DFT results

At the DFT-PBEsol level, La- and Nb-codoped o-ZrO2 (Pca2₁), La at 6.25% and Nb at 6.25% of the cation sublattice (stress-free, one quasi-random Zr28La2Nb2O64 cell, uniform polarization reversal through the tetragonal structure) (remark: not checked against measurements) shows a ΔE between final and initial polarization states, E_final − E_initial, with dopants kept on their original sites of -5.5 meV per formula unit and a spontaneous polarization Ps (half the switched charge along c) of 51.9 μC/cm2.

At the DFT-PBEsol level, polar orthorhombic (Pca21) HfO2 with Zr on 75% of the cation sites (stress-free, one quasi-random Zr24Hf8O64 cell, uniform polarization reversal with the polar and spacer layers swapping roles) (remark: not checked against measurements) shows a ΔE between final and initial polarization states, E_final − E_initial, with dopants kept on their original sites of 0.0 meV per formula unit and a spontaneous polarization Ps (half the switched charge along c) of 54.5 μC/cm2.

At the DFT (r2SCAN) level, polar orthorhombic (Pca21) ZrO2 with La on 6.25% of the cation sites and Ta on 6.25% of the cation sites (stress-free, one quasi-random Zr28La2Ta2O64 cell, uniform polarization reversal through the tetragonal structure) (remark: not checked against measurements) shows a ΔE between final and initial polarization states, E_final − E_initial, with dopants kept on their original sites of -6.4 meV per formula unit and a spontaneous polarization Ps (half the switched charge along c) of 48.9 μC/cm2.

At the r2SCAN+rVV10 level, polar o-HfO2 with 6.25% of the cations replaced by Al, placed by filling adjacent cation planes normal to its b axis in turn, and 1.56% of the O sites vacant for compensation (stress-free, Hf30Al2O63 cell, uniform polarization reversal with the polar and spacer layers swapping roles) (remark: not checked against measurements) shows a ΔE between final and initial polarization states, E_final − E_initial, with dopants kept on their original sites of 8.4 meV per formula unit and a spontaneous polarization Ps (half the switched charge along c) of 44.3 μC/cm2.

At the DFT (r2SCAN) level, Pca21-phase Hf0.5Zr0.5O2 doped with 3.12% La and 3.12% Y (cation-site basis) and containing 1.56% compensating O vacancies (O-site basis) (stress-free, one quasi-random Hf15Zr15LaYO63 cell, uniform polarization reversal with the polar and spacer layers swapping roles) (remark: not checked against measurements) shows a ΔE between final and initial polarization states, E_final − E_initial, with dopants kept on their original sites of 14.7 meV per formula unit and a spontaneous polarization Ps (half the switched charge along c) of 46.0 μC/cm2.

According to r2SCAN+rVV10, polar orthorhombic (Pca21) ZrO2 with Ti on 18.8% of the cation sites (stress-free, one quasi-random Zr26Ti6O64 cell, uniform polarization reversal with the polar and spacer layers swapping roles) (remark: not checked against measurements) has a ΔE between final and initial polarization states, E_final − E_initial, with dopants kept on their original sites of -10.7 meV per formula unit and a spontaneous polarization Ps (half the switched charge along c) of 44.8 μC/cm2.

According to DFT (LDA), polar orthorhombic (Pca21) ZrO2 with In on 12.5% of the cation sites and Ta on 12.5% of the cation sites (stress-free, one quasi-random Zr24In4Ta4O64 cell, uniform polarization reversal with the polar and spacer layers swapping roles) (remark: not checked against measurements) has a ΔE between final and initial polarization states, E_final − E_initial, with dopants kept on their original sites of -0.2 meV per formula unit and a spontaneous polarization Ps (half the switched charge along c) of 56.1 μC/cm2.

According to r2SCAN+rVV10, HfO2 (polar orthorhombic Pca2₁) doped with Nd on 6.25% of the cation sublattice and charge-balanced by vacancies on 1.56% of O sites (stress-free, one quasi-random Hf30Nd2O63 cell, uniform polarization reversal with the polar and spacer layers swapping roles) (remark: not checked against measurements) has a ΔE between final and initial polarization states, E_final − E_initial, with dopants kept on their original sites of 24.5 meV per formula unit and a spontaneous polarization Ps (half the switched charge along c) of 48.2 μC/cm2.